Simulation summary

Task: estimate the r2SCAN meta-GGA result for C2In3Ti9 (#164).
Answer: calculated band gap 0.0 eV

Task: estimate the r2SCAN meta-GGA result for CaHgO6Ti2 (#15).
Answer: field gradient Vzz (Ca) 2.65 ×10²¹ V/m², field gradient's asymmetry (Ca) 0.86, quadrupole coupling size (Ca) 2.61 MHz, highest NQR line (Ca) 0.516 MHz, field gradient Vzz (Ti) -2.05 ×10²¹ V/m² and field gradient's asymmetry (Ti) 0.75